Calculated properties

* amorphous SiBCN with 8% H (modelled as Si28B24N54C8H10), reaction Si-N + H2O → Si-OH + H-N of one molecule with one Si-N bond, at one 1.72 Å bond picked as typical, with the attacked Si bonded to 3 N and 1 C, and the leaving N to 1 B and 2 Si at angles of 108° and 117° to the bond: r2SCAN+rVV10 (remark: the glass is a bond-switching model; other bonds change too; this glass's gap and easiest reactions may be those of defects) change in zero-point energy on forming the prereaction complex from the gas-phase molecule and the empty glass 0.09 eV